Computed values

Task: estimate the PET-OMAD-S (machine-learned potential) result for a Si dopant on an In site (site 2 of 2) in ScIn2GaN4 (R3m, #160) (1/8 substitution).
Answer: substitution energy -1.22 eV

Q: What does HSE06 give for a Cl dopant on a S site (next to 3 In and 1 Rh) in RhIn2S4 (Imma, #74) (1/16 substitution)?
A: The substitution energy is -0.14 eV.

Q: What does r2SCAN+rVV10 give for Ge substituting for Ga (site 3 of 3) in a sheet of InGa3Se4 (1 in 12) (remark: doubtful)?
A: The substitution energy is 1.92 eV.

Task: estimate the PET-OMAD-S (machine-learned potential) result for a Ti dopant on a Mo site in V3Mo (Fm-3m, #225) (1/8 substitution).
Answer: substitution energy 0.49 eV

Q: What does HSE06 give for a Hf substitutional in hexagonal close-packed ruthenium metal (1/36 substitution)?
A: The substitution energy is -0.59 eV.

Q: What does r²SCAN give for a Ta dopant on a Ga site (site 2 of 2) in γ-gallium(II) selenide (1/14 substitution) (remark: doubtful: it includes the strain energy of another functional's geometry)?
A: The substitution energy is 2.51 eV.

Task: estimate the GGA-PBEsol result for a Zn dopant on an Al site (site 3 of 4) in ordered AlP0.25As0.75 (Pmn21, #31) (1/16 substitution).
Answer: substitution energy 1.38 eV

Task: estimate the HSE06 result for a Pb dopant on a Ga site in Ta2Fe3Ga (P63/mmc, #194) (1/6 substitution) (remark: doubtful: it includes the strain energy of another functional's geometry).
Answer: substitution energy 2.03 eV

Task: estimate the GGA-PBEsol result for C substituting for N (site 2 of 2) in Ga7N2P2As3 (P1) (1 in 4) (remark: doubtful).
Answer: substitution energy 1.75 eV

Task: estimate the HSE06 result for Sc substituting for Nb in Zr3NbCu2 (P4/mmm) (1 in 4) (remark: doubtful: it includes the strain energy of another functional's geometry).
Answer: substitution energy -0.33 eV

Task: estimate the r²SCAN result for a Br dopant on a S site in MgZn3STe3 (Amm2, #38) (1/4 substitution).
Answer: substitution energy 0.85 eV

Task: estimate the r2SCAN+D3(BJ) result for a Sb dopant on a Ti site in Ti2AlN MAX phase (1/16 substitution).
Answer: substitution energy 4.76 eV

Q: What does GGA-PBEsol give for a Sn dopant on an As site in BaTaRuAs2 (I-4m2, #119) (1/10 substitution)?
A: The substitution energy is 1.39 eV.

Q: What does r2SCAN+D3(BJ) give for a Sb dopant on a Se site (site 3 of 5) in Hf2Pt2Se5Te3 (Pm, #6) (1/10 substitution)?
A: The substitution energy is 1.84 eV.

Q: What does MS-PBEl give for P substituting for O (site 1 of 2) in BaRh4O8 (R-3m) (1 in 16) (remark: doubtful: it includes the strain energy of another functional's geometry)?
A: The substitution energy is 1.95 eV.

Task: estimate the MACE-MPA-0 (machine-learned potential) result for a Fe dopant on an Ir site (next to 3 Al and 6 Th) in ThIrAl (P31m, #157) (1/9 substitution).
Answer: substitution energy 1.94 eV

Q: What does PBEsol+D3(BJ) give for an Al dopant on a C site (site 1 of 3) in Ge2Si3C3 (Pm, #6) (1/12 substitution) (remark: doubtful: it includes the strain energy of another functional's geometry)?
A: The substitution energy is 1.78 eV.

Task: estimate the GGA-PBEsol result for Ir substituting for Pt in L12 Pt3In (Pm-3m) (1 in 24).
Answer: substitution energy 0.88 eV

Q: What does r2SCAN+SOC give for an Ir dopant on a Ti site in Cr3Si-type Ti3Pt (1/24 substitution)?
A: The substitution energy is -1.40 eV.

Q: What does PET-OMat-S (machine-learned potential) give for Hf substituting for Cu in chalcopyrite CuInS2 (I-42d) (1 in 8)?
A: The substitution energy is 0.50 eV.

Q: What does HSE06 give for a S dopant on an As site (site 3 of 4) in InAl2As2Sb (P3m1, #156) (1/12 substitution) (remark: doubtful: it includes the strain energy of another functional's geometry)?
A: The substitution energy is 0.49 eV.

Task: estimate the GGA-PBEsol result for a S dopant on a C site (site 2 of 2) in TiMoC (R3m, #160) (1/8 substitution).
Answer: substitution energy 0.50 eV

Q: What does PET-MAD-S 1.6 (machine-learned potential) give for a Sn dopant on a Ti site in Ti2Rh (I4/mmm, #139) (1/18 substitution)?
A: The substitution energy is 0.60 eV.

Q: What does N12 give for In substituting for Ru in RuCo2Ni (P-6m2) (1 in 9) (remark: doubtful: it includes the strain energy of another functional's geometry)?
A: The substitution energy is 0.82 eV.

Task: estimate the r²SCAN result for Sr substituting for Lu in Lu2Sn2O7 (Fd-3m) (1 in 8).
Answer: substitution energy 4.08 eV

Q: What does r²SCAN give for a Li dopant on a Cu site (site 2 of 2) in famatinite-type Cu3AsSe4 (1/12 substitution)?
A: The substitution energy is -1.59 eV.

Task: estimate the HSE06 result for a Te dopant on a Br site (4-fold site) in ordered Cs0.4Li0.6Br (C2/m, #12) (1/15 substitution).
Answer: substitution energy 2.90 eV

Task: estimate the HSE06+D3(BJ) result for a Sn dopant on an In site in Bi2Te3-type diindium tritelluride (1/14 substitution).
Answer: substitution energy 0.12 eV

Task: estimate the MACE-MPA-0 (machine-learned potential) result for a Hf dopant on a Sr site (7-fold site) in SrCu (Pnma, #62) (1/16 substitution).
Answer: substitution energy 1.40 eV

Task: estimate the MACE-MPA-0 (machine-learned potential) result for a Cu dopant on a Fe site in FeAl2 (P4/mmm, #123) (1/8 substitution).
Answer: substitution energy 0.57 eV

Task: estimate the r2SCAN+rVV10 result for a Hf dopant on a Lu site in Lu4NiGa12 (Im-3m, #229) (1/8 substitution) (remark: doubtful: it includes the strain energy of another functional's geometry).
Answer: substitution energy 0.96 eV

Task: estimate the r²SCAN result for Fe substituting for V in VCo3 (Pm-3m) (1 in 8) (remark: doubtful: the cells may be in different spin or electronic states, so their differences needn't come from the stated change).
Answer: substitution energy -1.07 eV